Simulation summary

crystal & space group & system & method & remark & result & experiment \\
\hline
GaIn₂P₃ & Pmn2₁ & - & WC & - & theoretical maximum bandgap in the neighbourhood of the Fermi energy 0.762 eV; theoretical E_gap (HOMO-LUMO) 0.762 eV & - \\
Bi₂Se₂Te & - & 2D form & HSE06 & - & theoretical maximum bandgap in the neighbourhood of the Fermi energy 1.484 eV; theoretical E_gap (HOMO-LUMO) 1.484 eV & - \\
Ge₂NiPtTi₂ & Pm & - & LDA & - & theoretical maximum bandgap in the neighbourhood of the Fermi energy 0.501 eV; theoretical E_gap (HOMO-LUMO) 0.501 eV & - \\
Al₄As₃P & P4̄m2 & substitutional cadmium on the aluminum site (CdAl) (next to 4 As), 1 out of 16 & HSE06 & - & theoretical maximum bandgap in the neighbourhood of the Fermi energy 1.559 eV; theoretical E_gap (HOMO-LUMO) 0.000 eV & - \\
Pb₅S₃Se₂ & Fmmm & substitutional tellurium on the sulfur site (TeS) (site 1 of 2), 1 out of 9 & HSE06 & - & theoretical maximum bandgap in the neighbourhood of the Fermi energy 0.796 eV; theoretical E_gap (HOMO-LUMO) 0.796 eV & - \\
AsK₂Li₄Sb & Pmm2 & substitutional strontium on the potassium site (SrK) (site 2 of 2), 1 out of 8 & HSE06 & doubtful: the cells may be in different spin or electronic states, so their differences needn't come from the stated change & theoretical maximum bandgap in the neighbourhood of the Fermi energy 0.962 eV; net spin magnetisation per cell 0.250 μB; maximum local spin moment 0.020 μB & - \\
alpha-gallium(II) telluride & - & - & DD-r²SCANH & - & theoretical maximum bandgap in the neighbourhood of the Fermi energy 1.838 eV; theoretical E_gap (HOMO-LUMO) 1.838 eV & band gap 1.8 eV (monoclinic, direct) \\
AsAuK₂S₄ & P2₁/m & neutral potassium monovacancy (VK) (11-fold site), supercell of 32 atoms & r²SCAN+D4 & - & theoretical maximum bandgap in the neighbourhood of the Fermi energy 1.141 eV; theoretical E_gap (HOMO-LUMO) 0.000 eV & - \\
Cu3V2O8 & P21/c & Si substituting for V, 1 in 4 & HSE06 & not the ground state; doubtful & theoretical maximum bandgap in the neighbourhood of the Fermi energy 1.655 eV & undoped Cu3V2O8 (phase not stated): band gap 2.0 eV (indirect) \\
InAlN2 & Cm & B substituting for Al (site 2 of 3), 1 in 8 & GW (G₀W₀@HSE06) & - & theoretical maximum bandgap in the neighbourhood of the Fermi energy 2.726 eV; theoretical E_gap (HOMO-LUMO) 2.726 eV & Al0.5In0.5N (alloy, wurtzite, P63mc): optical gap 2.56 eV (film, sputtered on sapphire, degenerate n-type 10^20-10^21 cm-3, Burstein-Moss shifted) \\
Ga₂Se₂Te & I4₁md & substitutional silver on the gallium site (AgGa), 1 out of 12 & HSE06 & doubtful: the cell isn't fully relaxed & theoretical maximum bandgap in the neighbourhood of the Fermi energy 1.806 eV; theoretical E_gap (HOMO-LUMO) 0.000 eV; net spin magnetisation per cell 1 μB; maximum local spin moment 0.454 μB & - \\
GeIO₆Rb & P312 & neutral native rubidium interstitial (Rbᵢ), supercell of 27 atoms & TASK & - & theoretical maximum bandgap in the neighbourhood of the Fermi energy 3.605 eV; theoretical E_gap (HOMO-LUMO) 0.000 eV & - \\